Computed values

Task: estimate the r2SCAN+rVV10 result for Sn2Sb2Te5 in No. 164.
Answer: electronic density of states N(EF) with SO coupling 0.03 per eV per atom

Q: What does r²SCAN give for Hg3Rb4F12 in No. 166?
A: The electronic density of states N(EF) with SO coupling is 0.27 per eV per atom.

Task: estimate the r2SCAN+rVV10 result for InAg2BaTe4 in No. 121.
Answer: electronic density of states N(EF) with SO coupling 0.38 per eV per atom

Task: estimate the r²SCAN result for YRu2IrB in P4/mmm.
Answer: electronic density of states N(EF) with SO coupling 0.58 per eV per atom and atomisation energy per atom including spin-orbit effects 6.26 eV atom⁻¹

Q: What does r2SCAN+rVV10 give for AgKPo in No. 129?
A: The electronic density of states N(EF) with SO coupling is 0.004 per eV per atom.

Q: What does r²SCAN give for CrNbTa2 in No. 123?
A: The electronic density of states N(EF) with SO coupling is 1.12 per eV per atom and the atomisation energy per atom including spin-orbit effects is 6.14 eV atom⁻¹.

Task: estimate the r²SCAN result for PtRu4Y5 in No. 123.
Answer: electronic density of states N(EF) with SO coupling 0.48 per eV per atom and atomisation energy per atom including spin-orbit effects 5.50 eV atom⁻¹

Task: estimate the r2SCAN+rVV10 result for AuY5Sb2 in No. 62.
Answer: electronic density of states N(EF) with SO coupling 0.76 per eV per atom

Q: What does r²SCAN give for Sn8FeLa4 in No. 25?
A: The electronic density of states N(EF) with SO coupling is 0.41 per eV per atom.

Task: estimate the r2SCAN+U result for Sr4CoIr3O12 in P-1.
Answer: electronic density of states N(EF) with SO coupling 0.37 per eV per atom

Task: estimate the r²SCAN result for Cu3Te2S2 in No. 12.
Answer: electronic density of states N(EF) with SO coupling 0.50 per eV per atom

Q: What does r²SCAN give for Ir4La2As3P in No. 115?
A: The electronic density of states N(EF) with SO coupling is 0.45 per eV per atom.

Q: What does r²SCAN give for Hf6NS in No. 148?
A: The electronic density of states N(EF) with SO coupling is 0.38 per eV per atom and the atomisation energy per atom including spin-orbit effects is 6.37 eV atom⁻¹.

Task: estimate the r2SCAN+rVV10 result for Ba6Sb2I3Cl in C2/m.
Answer: electronic density of states N(EF) with SO coupling 0.39 per eV per atom

Q: What does r²SCAN give for Sr2Ir2Si in C2/c?
A: The electronic density of states N(EF) with SO coupling is 0.28 per eV per atom.

Q: What does r²SCAN give for TiLaTeO6 in No. 149?
A: The electronic density of states N(EF) with SO coupling is 0.17 per eV per atom.

Task: estimate the r²SCAN result for IrRhNb6 in No. 200.
Answer: electronic density of states N(EF) with SO coupling 0.57 per eV per atom and atomisation energy per atom including spin-orbit effects 6.63 eV atom⁻¹

Q: What does r²SCAN give for Al7AuBa2 in No. 115?
A: The electronic density of states N(EF) with SO coupling is 0.35 per eV per atom.

Task: estimate the r²SCAN result for PtInBi in F-43m.
Answer: electronic density of states N(EF) with SO coupling 0.29 per eV per atom

Task: estimate the r²SCAN result for SnNi4La in No. 65.
Answer: electronic density of states N(EF) with SO coupling 0.83 per eV per atom

Q: What does r2SCAN+rVV10 give for GaCu3Te4 in No. 31?
A: The electronic density of states N(EF) with SO coupling is 0.51 per eV per atom.

Task: estimate the r²SCAN result for Ag3Bi3AlS8 in R-3m.
Answer: electronic density of states N(EF) with SO coupling 0.29 per eV per atom

Q: What does r²SCAN give for Ba3Mg2Au4Zn2 in P-3m1?
A: The electronic density of states N(EF) with SO coupling is 0.54 per eV per atom.

Task: estimate the r²SCAN result for NbPtGe in Pnma.
Answer: electronic density of states N(EF) with SO coupling 0.52 per eV per atom

Q: What does r2SCAN+rVV10 give for Ba3In8Bi3 in Immm?
A: The electronic density of states N(EF) with SO coupling is 0.33 per eV per atom.

Task: estimate the r²SCAN result for Sn2CuRhLi4 in No. 115.
Answer: electronic density of states N(EF) with SO coupling 0.34 per eV per atom

Q: What does r²SCAN give for In2Pt3Pd2 in No. 12?
A: The electronic density of states N(EF) with SO coupling is 0.52 per eV per atom.

Q: What does r²SCAN give for InZnIrBa in No. 160?
A: The electronic density of states N(EF) with SO coupling is 0.70 per eV per atom.

Task: estimate the r²SCAN result for iridium(IV) selenide in No. 62.
Answer: electronic density of states N(EF) with SO coupling 0.27 per eV per atom

Q: What does r²SCAN give for Sn3Pd12Co in No. 123?
A: The electronic density of states N(EF) with SO coupling is 0.46 per eV per atom.

Task: estimate the r²SCAN result for Sn3MnV12 in No. 47.
Answer: electronic density of states N(EF) with SO coupling 0.84 per eV per atom

Q: What does r2SCAN+rVV10 give for GaMnCu2Te4 in No. 121?
A: The electronic density of states N(EF) with SO coupling is 0.36 per eV per atom.